DFT results

| formula | case | functional | remark | result |
|---|---|---|---|---|
| reaction hfac* + O* → CF3C(O)CC(CF3)O* + OH* on Ir(211) | hfac: hexafluoroacetylacetonate | harmonic transition-state theory on r2SCAN+rVV10//rev-vdW-DF2 | the same calculation in rev-vdW-DF2 missed its lab check on barriers; a much lower path may exist | log₁₀(k1/s⁻¹), forward step, per site with θ = 1 for each adsorbed reactant, T = 200 °C -5.1; log₁₀(k1/s⁻¹), forward step, per site with θ = 1 for each adsorbed reactant, T = 300 °C -1.9; log₁₀(k1/s⁻¹), forward step, per site with θ = 1 for each adsorbed reactant, T = 400 °C 0.4; base-10 logarithm of the per-site reverse rate constant in s⁻¹ at 300 °C and unit coverages -1.8 |
| gas-phase ion-pair formation e⁻ + In(iPr)3 → In(iPr)2⁺ + iPr⁻ + e⁻ | - | PBE0-D3(BJ)//ωB97X-D3(BJ) | not checked against measurements | reaction threshold energy from thermochemistry at 0 K 7.98 eV |